Computed values

amorphous InGaZnO$_4$ quenched at 270 K/ps, random O atom, defect-free by r2SCAN with half a core hole (remark: such values missed their lab check; a learned potential made the glass) => mean O K-edge absorption onset over 64 sites (cross-section threshold 0.25 Mb, 1 eV broadening, calibrated to the measured ZnO peak) 531.93 eV, onset energy E$_{onset}$ of the O K absorption edge at 0.25 Mb (smallest of 64 site values, 1 eV broadening, calibrated against the measured ZnO peak) 530.56 eV, O K-edge XANES onset energy (maximum across 64 sites, 0.25 Mb cross-section criterion, 1 eV broadening, energy scale aligned with the measured ZnO peak) 532.93 eV, 1σ(E$_{onset}$) for O K-edge absorption over 64 sites 0.53 eV, O K-edge XANES onset at 0.25 Mb (mean of the 3 sites with 2 Ga and 1 Zn nearest neighbours, broadened by 1 eV, energy scale aligned to the measured ZnO peak) 532.50 eV, 4-site average of the K-shell photoabsorption threshold E$_{th}$ of O in 3-fold Ga coordination (0.25 Mb crossing, 1 eV smearing, calibrated to the experimental ZnO peak position) 532.79 eV